Simulation summary

We ran HSE06 on r2SCAN+rVV10 geometries on a free-standing (-101) slab of monoclinic (P21/c) ZrO2 with 8 cation layers (with 1 × (3 O replaced by 2 N) on each face per 35 Å² cell) (remark: this method missed its lab check; the k-mesh can miss a band edge) and found that its bulk-referenced ionization potential (average of the two surfaces) is 7.60 eV.

We ran HSE06 on r2SCAN+rVV10 geometries on a freestanding (110)-oriented tetragonal Hf0.5Zr0.5O2 (P42/nmc) thin film with a thickness of 4 cation layers (indexed on a 3.6 × 3.6 × 5.2 Å cell, Hf and Zr in alternate planes, bare, held to its symmetry) (remark: not checked against measurements; keeps its phase only while its symmetry is held; the k-mesh can miss a band edge) and found that its IP (average of both sides) is 8.12 eV, its E_ea averaged over the two sides is 3.52 eV and its computed band gap (counting any surface states) is 4.6 eV.

When a freestanding (110)-oriented tetragonal HfO2 (P42/nmc) thin film with a thickness of 12 cation layers (indexed on a 3.6 × 3.6 × 5.2 Å cell, bare) is calculated with one-shot HSE06 on r2SCAN+rVV10 orbitals and geometries (remark: not checked against measurements; it may have no barrier to the lower form; only metastable; the k-mesh can miss a band edge), the IP (average of both sides) is 8.35 eV, the E_ea averaged over the two sides is 2.79 eV and the computed band gap (counting any surface states) is 5.6 eV.